DFT results

r2SCAN predicts that a neutral N vacancy defect in TiMoN2 (P-6m2, hexagonal) (N-rich limit) has an E_f of 3.67 eV.